DFT results

According to rev-vdW-DF2, solid Ga(C11H13N2O)(Me)2 (C11H13N2O has SMILES CC([O-])=CC(C)=NCc1ccccn1) (molecular crystal, space group Pnma, 4 formula units per primitive cell, hypothetical packing copied from the Al analogue) (remark: this method missed its lab check on differences between like compounds; this functional's sublimation energies depend on the pseudopotentials) has a ΔE_sub (static, no vibrations) of 111.1 kJ/mol, an enthalpy of sublimation at 298 K, estimated as the static sublimation energy minus 2RT of 106.2 kJ/mol, a static sublimation energy without molecular relaxation of 128.3 kJ/mol and a ΔE_relax (isolated molecule, crystal geometry → optimized geometry) of -17.2 kJ/mol.
At the GGA-PBEsol level, boron arsenide (space group F-43m, No. 216) (under (111)[-1-12] shear, all other stress components relaxed) (remark: the same calculation in r2SCAN missed its lab check) shows an ideal shear strength (first maximum of the true stress) of 27.7 GPa.
According to HSE06 ΔSCF on r2SCAN geometries, a Zn atom (neighbours O at 1.89, 1.92, 2.05 and 2.32 Å; nearest metal Zn at 2.83 Å; 2.7 Å from the defect) at an O vacancy (charge +2; the missing O was bonded to 1 In and 3 Zn; nearest metals Zn at 1.9 Å, In at 2.6 Å, Zn at 2.7 Å, Zn at 2.7 Å and Zn at 3.1 Å) in amorphous In-Zn oxide (In:Zn = 1:3) (remark: not checked against measurements; a learned potential made the glass; without the cell's charged background, about 0.2 eV higher per unit of positive charge) has a Zn 2p core-level binding energy shift relative to the Zn average in the defect-free film of 0.03 eV.
At the r2SCAN with semicore states level, an In atom (bonded to 6 O at 2.06 to 2.45 Å) in InGaZnO4 (amorphous, quench rate = 3 K/ps) (defect-free quenched configuration #2) (remark: such values missed their lab check, which had only other elements; a learned potential made the glass) shows a ¹¹⁵In C_Q of 243 MHz.
According to r2SCAN ΔSCF, an N atom (bonded to 1 C at 1.37 Å, 2 Ti at 2.00 to 2.14 Å and 1 Hf at 2.44 Å; bonded to the added C; 1.2 Å outside the electrode's outer plane) at C on O's site (in the electrode's outer plane) in a stack of amorphous HfO2 capacitor with TiN(001) electrodes and 5.2 excess O atoms per nm² (remark: atoms' shifts narrowly missed their lab check; one small model of the interface; the stack has a lower, rebuilt form; includes a wider rearrangement of the stack; atoms move off their sites) has a N 1s binding energy shift with respect to the same atom without the defect of 0.52 eV.
According to HSE06 on r2SCAN+rVV10 geometries, Ba-doped antipolar orthorhombic Pbca ZrO2 with 9.38% Ba on the cation sites and 4.69% charge-compensating O vacancies on the O sites (fully relaxed Zr29Ba3O61 supercell, one special quasi-random structure) (remark: not checked against measurements; the polar phase is strongly distorted) has an energy difference from the polar Pca2_1 phase, E − E(Pca2_1) of 1.3 meV per formula unit.
At the optB88-vdW//rev-vdW-DF2 level, CH3CHCH2 adsorbed on Si-terminated NiSi2(111) (remark: the same calculation in rev-vdW-DF2 missed its lab check) shows an E_ads (negative if bound) of -1.10 eV and a formation energy relative to CH4(g) and H2(g) of 1.70 eV.
According to harmonic transition-state theory on RPBE//rev-vdW-DF2, the reaction CH3C(CH)N* + O* → CH2C(CH)N* + OH* on Mo(111) has a common logarithm of the rate constant of the forward reaction in s⁻¹ per site, at 200 °C and unit coverages of 1.7, a common logarithm of the rate constant of the forward reaction in s⁻¹ per site, at 300 °C and unit coverages of 3.5, a common logarithm of the rate constant of the forward reaction in s⁻¹ per site, at 400 °C and unit coverages of 4.9 and a log10 of the reverse rate coefficient in s⁻¹ per surface site at 300 °C, for unit coverages of the reacting species of 9.6.
At the rev-vdW-DF2//r2SCAN+rVV10 level, the reaction SiMe3(NMe2) → SiMe3* + NMe2* (SiMe3(NMe2) = (dimethylamino)trimethylsilane) on Cu(100) (clean surface) (1.01 nm² supercell) (remark: not checked against measurements) shows an energy of the adsorbed products relative to the separated reactants of -0.34 eV.
According to transition-state theory on HSE06-D3(BJ)//r2SCAN+rVV10, the reaction [C2H3O2]* + Mo(PhEt)2 → [C2H3O2]Mo(PhEt)* + PhEt (Mo(PhEt)2 = bis(ethylbenzene)molybdenum) at a full inhibitor layer of acetic acid (bound by AcOH + OH* → C2H3O2* + H2O; 3.4 per nm²), less one molecule per cell, on amorphous SiO2 with 4.1 OH per 100 Å² of surface (supercell area 1.45 nm², p_gas = 10 Pa) (remark: not checked against measurements; from a constrained structure, not a true saddle; one patch of a glass that a learned potential made; the constraint may raise the top; the products lie above the transition state; the slab has a lower form; with estimated vibrations) has a log10 of the reactive uptake coefficient at 250 °C of -20.3.
According to ωB97M-V//ωB97X-D3(BJ), bond cleavage in gaseous AlHI⁻ yielding AlH⁻ and a neutral I atom (remark: not checked against measurements) has a reaction energy for dissociation at 0 K of 3.88 eV.
At the DD-PBE0 level, N_O in amorphous In-Ga-Zn-O (In:Ga:Zn = 3:1:2) (site average, EF at the conduction-band edge, referenced to ½N2 and ½O2) (remark: a learned potential made the glass; not checked against measurements, and a related check on crystals missed; a single hole may be bound too weakly) shows an E_form, charge state 0 of 4.69 eV.
According to HISS + one-dimensional multiphonon theory with HSE06 coupling, Re on Zr's site in monoclinic ZrO2 (space group P21/c) (net spin 2 μB at charge -1 and 1 μB at charge -2, in a metastable form at charge -1) (remark: one charge is never the lowest (negative U); the spin is unsure; a lower electronic state was found; the carrier changes its orbital on the way; from an extrapolated curve; such values missed their lab check badly, and real capture can be far faster) has a direct nonradiative multiphonon electron capture cross section at T = 300 K, initial charge state -1 of 8.9e-20 cm².
At the ωB97M-V//ωB97X-D3(BJ) level, the gas-phase dissociative ionization e⁻ + Mo(iPrCp)H2 → MoH2⁺ (rearranged) + iPrCp + 2 e⁻ (remark: not checked against measurements) shows a 0 K thermochemical limit for the reaction of 10.51 eV.
At the HSE06 on r2SCAN+rVV10 geometries level, wurtzite AlN with Zn on 8.33% of the cation sites and Si on 8.33% of the cation sites ((0001) film at +2% biaxial strain, one quasi-random Al40Zn4Si4N48 cell, uniform polarization reversal through the layered hexagonal structure) shows a computed Eg (at the transition state) of 4.44 eV.
At the optB88-vdW on rev-vdW-DF2 geometries level, an ordered monolayer of the alcohol C18H38O (R-OH → RO* + H*, R = octadecyl, H* on a surface anion) on pristine m-WO3(001) (remark: not checked against measurements; a small difference, which magnifies errors; at one density or more, protons moved, so the layer isn't quite the equation's product) shows a ΔE_rxn per additional molecule for a coverage change from 1.84 to 3.69 nm⁻² (exothermic if negative) of -3.5 eV.
At the transition-state theory on rev-vdW-DF2//r2SCAN+rVV10 (no better than guessing on published processes) level, the initial uptake of MoOCl4 after the inhibitor acetylacetone (enol) (100 Pa; a full layer wherever it stays) on bare TiN(100) versus amorphous SiO2 with 4.1 OH per nm² (precursor at 10 Pa) (remark: this method missed its lab check on sticking probabilities; first steps on ideal surfaces, not a film's selectivity; one patch of a glass that a learned potential made; the limits are for a further step that takes 1 s or no time; the slab has a lower form; this approach missed its lab check on selectivity; uptake on TiN(100) may be too high) shows a lower bound on log₁₀(r_TiN(100)/r_SiO2) at 400 °C of -4.0, a lower bound on log₁₀(r_TiN(100)/r_SiO2) at 550 °C of -5.7, an upper bound on log10(r_TiN(100)/r_SiO2) at 400 °C of 2.9 and an upper bound on log10(r_TiN(100)/r_SiO2) at 550 °C of 3.2.
According to HSE06 on r2SCAN geometries, an O atom (bonded to 1 In and 2 Zn at 1.89 to 2.02 Å) in amorphous In-Ga-Zn oxide (In:Ga:Zn = 3:1:1) (defect-free, quenched sample 3) (remark: such values missed their lab check; a learned potential made the glass) has a nuclear quadrupole coupling constant C_Q of ¹⁷O of 5.19 MHz.
At the r2SCAN with HSE06 band edges level, the point defect Au_C in 4H-silicon carbide (space group P6_3mc, No. 186) (at the 2b Wyckoff position, CN = 4 (Si), d_avg = 1.88 Å, growth conditions most favourable for incorporation, Δμ(Au) = -0.02 eV, Δμ(C) = -0.59 eV, zero = pure element) (remark: not converged with the cell's size; not checked against measurements) shows a formation energy E_f of the defect with charge +2 for a Fermi level at the top of the valence band of 2.92 eV, a formation energy E_f of the defect with charge +1 for a Fermi level at the top of the valence band of 4.65 eV, a formation energy E_f of the defect with charge 0 for a Fermi level at the top of the valence band of 7.02 eV, a formation energy E_f of the defect with charge -1 for a Fermi level at the top of the valence band of 9.97 eV, a formation energy E_f of the defect with charge -2 for a Fermi level at the top of the valence band of 13.46 eV and a defect formation energy E^f for a mid-gap Fermi level of 6.06 eV.
According to HSE06 on r2SCAN geometries, an H that isn't a hydroxyl's at interstitial H (charge 0; with a neutral H atom or a hole on O) in amorphous In-Ga-Zn oxide (In:Ga:Zn = 5:1:6) (remark: a learned potential made the glass; such forms are almost never the stable ones; most sites ionize in HSE06) has a ⟨a_iso(¹H)⟩ over 10 sites of 717 MHz, a minimum isotropic ¹H hyperfine coupling constant over 10 sites of 392 MHz, a maximum isotropic ¹H hyperfine coupling constant over 10 sites of 890 MHz and a variability (1 SD) of the Fermi contact term of the ¹H hyperfine interaction across 10 sites of 157 MHz.
At the r2SCAN+rVV10 level, (001)-oriented polar orthorhombic Hf0.5Zr0.5O2 (space group Pca2_1) between short-circuited (110)-oriented molybdenum electrodes (8 cation planes thick, ordered alloy, bcc Mo strained to fit the film, abrupt single-domain model, polarization counted from cubic fluorite, with Al in place of all the outermost cations and 1/2 O removed for each outermost cation at its top interface) (remark: not checked against measurements; such voltages were far off in lab checks, mostly with the wrong sign) shows a built-in potential Vbi (n-type Schottky barrier at the top electrode minus that at the bottom, at D = 0) of 0.40 V.
At the one-shot HSE06 on r2SCAN+rVV10 orbitals and geometries level, a substrate-free brookite-type TiO2 film ((100) orientation, 6 cation layers) (planes indexed using lattice constants 9.2, 5.4, 5.1 Å, after adsorption of 1 HF on each face of the 28 Å² cell) (remark: not checked against measurements; sensitive to the arrangement of H; the k-mesh can miss a band edge) shows a mean ionization potential (IP) of the top and bottom surfaces of 8.94 eV.
According to ωB97M-V//ωB97X-D3(BJ), the gas-phase dissociation GeMe3(OSiH3)⁺ → GeMe3 + SiH3O⁺ (rearranged) (remark: not checked against measurements) has a reaction energy for dissociation at 0 K of 1.71 eV.
At the ωB97M-V//ωB97X-D3(BJ) level, gaseous Ir(CO)(CNMe) (name: carbonyl(methyl isocyanide)iridium) (remark: not checked against measurements) shows a VIE of 7.32 eV.